Computed values

We ran GGA-PBEsol on the (0001) surface of hcp Rh in P63/mmc (10.8 Å film) and found that its E_surf is 2.28 J/m2. We ran PET-MAD-S 1.6 (machine-learned potential) on the RuSe2 (001) surface in #205 (d_slab = 5.9 Å) and found that its E_surf is 1.06 J/m2. When the ordered Sc0.6In0.4N (100) surface in #12 (d_slab = 18.4 Å) is calculated with GGA-PBEsol, the E_surf is 2.46 J/m2. When the ordered Ga0.5Al0.5Sb (11-20) surface in #160 (d_slab = 8.7 Å) is calculated with PET-MAD-S 1.6 (machine-learned potential), the E_surf is 0.62 J/m2. When the AlGa5P6 (010) surface in #8 (d_slab = 5.8 Å) is calculated with GGA-PBEsol (remark: doubtful: it includes the strain energy of another functional's geometry), the E_surf is 0.94 J/m2. When the rock-salt YN (001) surface (d_slab = 12.3 Å) is calculated with GGA-PBE, the E_surf is 0.99 J/m2. When the alpha′-Ag3In (111) surface in #221 (d_slab = 9.8 Å) is calculated with GGA-PBE, the E_surf is 0.57 J/m2. We ran GGA-PBE on the (010) surface of NbW2SiGe5 in Cm (9.3 Å film) (remark: doubtful: it includes the strain energy of another functional's geometry) and found that its E_surf is 1.74 J/m2. We ran rigid-ion Morse (force field) on the ZrO2 (100) surface in #29 (d_slab = 10.6 Å) and found that its E_surf is 2.06 J/m2. Measurements on ZrO2 (monoclinic, P21/c) find a mean surface energy of 1.9 J/m² (surface enthalpy, derived from calorimetric data). We ran GGA-PBE on the InAlNSb (11-20) surface in #160 (d_slab = 5.8 Å) and found that its E_surf is 0.47 J/m2. When the Al3NPAs (010) surface in #44 (d_slab = 5.5 Å) is calculated with r²SCAN, the E_surf is 1.02 J/m2. When the (100) surface of WMoN2 in Imm2 (7.1 Å film) is calculated with rev-vdW-DF2 (remark: doubtful: it includes the strain energy of another functional's geometry), the E_surf is 2.31 J/m2. When the Ca2N (11-20) surface in #166 (d_slab = 8.9 Å) is calculated with GGA-PBEsol, the E_surf is 0.90 J/m2. When the (11-20) surface of GaAlNAs in R3m (5.4 Å film) is calculated with PBE+D3 (remark: doubtful: it includes the strain energy of another functional's geometry), the E_surf is 0.69 J/m2. We ran GGA-PBE on the Ga2AlPAs2 (100) surface in #119 (d_slab = 4.0 Å) (remark: doubtful: it includes the strain energy of another functional's geometry) and found that its E_surf is 0.52 J/m2. We ran GGA-PBE on the (010) surface of PbSiGe2 in Cm (6.3 Å film) and found that its E_surf is 0.49 J/m2.